[DFT (PBEsol)] RhZnSb (F-43m), (110) facet, film thickness 4.3 Å (remark: doubtful): density of states within about 0.2 eV of the Fermi level = 0.736 states/eV per atom
[r2SCAN meta-GGA] Ba2Mg3Pt2 (C2/m), (110) surface, 4.0 Å film: density of states within about 0.2 eV of the Fermi level = 0.573 states/eV per atom
[r2SCAN meta-GGA] HfTi2Si2 (P4/mbm), (101) facet, film thickness 9.0 Å: density of states within about 0.2 eV of the Fermi level = 0.805 states/eV per atom
[r2SCAN meta-GGA] ZrCoGe (P4/nmm), (100) facet, film thickness 7.6 Å: density of states within about 0.2 eV of the Fermi level = 0.671 states/eV per atom
[HSE06 hybrid DFT] Zr2WVC4, film, in (11-20) orientation,, t ≈ 8 Å, outermost Zr atoms replaced with Nb (remark: doubtful: the cells may differ in a second way, such as a distortion that only some of them made, so their differences needn't come from the stated change): density of states within about 0.2 eV of the Fermi level = 0.318 states/eV per atom
[optB88-vdW] Na2TiNi2S4 (C2/m), (010) facet, film thickness 7.0 Å: density of states within about 0.2 eV of the Fermi level = 0.870 states/eV per atom
[HSEsol+SOC] In2Se (P63/mmc): density of states within about 0.2 eV of the Fermi level = 0.274 states/eV per atom
[r2SCAN+D3(BJ)] SrZnGa2 (Cmcm): density of states within about 0.2 eV of the Fermi level = 0.315 states/eV per atom
[TASK] BaRuIrGe2 (I-4m2): density of states within about 0.2 eV of the Fermi level = 0.369 states/eV per atom
[HSE06 hybrid DFT] Au8CuIn2 (Immm), (001) surface, 17.7 Å film: density of states within about 0.2 eV of the Fermi level = 0.279 states/eV per atom
[r2SCAN+SOC] LaRhPdSi2 (I-4m2), (100) surface, 6.2 Å film: density of states within about 0.2 eV of the Fermi level = 0.638 states/eV per atom
[HISS+SOC] SrPd2Sb (Pnma), (100) facet, film thickness 11.6 Å: density of states within about 0.2 eV of the Fermi level = 0.410 states/eV per atom
[r2SCAN+SOC] PdAuAg4 (C2/m), (100) facet, film thickness 17.0 Å: density of states within about 0.2 eV of the Fermi level = 0.267 states/eV per atom
[r2SCAN meta-GGA] La3Zn2Al (P4/mmm), (110) facet, film thickness 5.2 Å (remark: doubtful): density of states within about 0.2 eV of the Fermi level = 0.861 states/eV per atom
[HSE06 hybrid DFT] CoPdNi2 (P3m1), (11-20) facet, film thickness 3.9 Å (remark: doubtful: the run may have ended in a false, metastable or unconverged electronic or spin state): density of states within about 0.2 eV of the Fermi level = 0.207 states/eV per atom, spin polarisation near the Fermi level = -13.38 %, largest spin moment on one atom = 2.239 μB
[HSE12s] YCo4Sn2Ge4 (I-42m), (001) facet, film thickness 12.5 Å: density of states within about 0.2 eV of the Fermi level = 0.429 states/eV per atom
[r2SCAN+SOC] BaYZn2Ge2 (P-3m1), (11-20) surface, 8.5 Å film: density of states within about 0.2 eV of the Fermi level = 0.666 states/eV per atom
[DFT (PBEsol)] ScAu (Pm-3m), (110) facet, film thickness 4.7 Å: density of states within about 0.2 eV of the Fermi level = 0.982 states/eV per atom
[DFT (PBEsol)] WPtAu (P4/nmm), (100) surface, 4.2 Å film (remark: doubtful): density of states within about 0.2 eV of the Fermi level = 0.800 states/eV per atom
[SOGGA] Cr5Ir (P4/mmm): density of states within about 0.2 eV of the Fermi level = 1.012 states/eV per atom, spin polarisation near the Fermi level = 5.96 %, largest spin moment on one atom = 0.372 μB
[vdW-DF-C09] W3RuIr2 (P4/mmm), (101) facet, film thickness 8.0 Å: density of states within about 0.2 eV of the Fermi level = 0.928 states/eV per atom
[r2SCAN+SOC] Ca5Zn4Ge (P4/mmm), (110) facet, film thickness 7.6 Å: density of states within about 0.2 eV of the Fermi level = 0.687 states/eV per atom
[HSE06 hybrid DFT] FeNi5Ga2 (I4/mmm): density of states within about 0.2 eV of the Fermi level = 0.300 states/eV per atom, spin polarisation near the Fermi level = -10.01 %, largest spin moment on one atom = 3.517 μB
[DFT-LDA] Ag8Sb (I4/mmm), (100) surface, 17.4 Å film: density of states within about 0.2 eV of the Fermi level = 0.319 states/eV per atom
[HSE12s] MgZr3 (Pmmn), (100) facet, film thickness 10.3 Å: density of states within about 0.2 eV of the Fermi level = 0.910 states/eV per atom
[DFT (PBEsol)] Ti3B4 (Immm), (010) surface, 4.8 Å film: density of states within about 0.2 eV of the Fermi level = 0.716 states/eV per atom
[vdW-DF-cx] La2Pt2Au (P4/mbm) (remark: doubtful): density of states within about 0.2 eV of the Fermi level = 0.515 states/eV per atom
[HSE06 hybrid DFT] ScZr5N6 (C2/m), (010) facet, film thickness 4.8 Å: density of states within about 0.2 eV of the Fermi level = 0.486 states/eV per atom
[LDA+U] UCuPO (P4/nmm), (100) surface, 3.7 Å film: density of states within about 0.2 eV of the Fermi level = 0.225 states/eV per atom, spin polarisation near the Fermi level = 58.62 %, largest spin moment on one atom = 1.627 μB
[N12] Ti4N3 (I4/mmm), (100) facet, film thickness 10.4 Å: density of states within about 0.2 eV of the Fermi level = 0.626 states/eV per atom
[WC] RhPt2Zn (I4/mmm): density of states within about 0.2 eV of the Fermi level = 1.293 states/eV per atom, mean Fermi velocity = 2.177 10⁵ m/s, largest spin moment on one atom = 0.000 μB
[DFT (PBEsol)] Rh2Cu2Zn3 (R-3m), (0001) facet, film thickness 18.1 Å: density of states within about 0.2 eV of the Fermi level = 0.506 states/eV per atom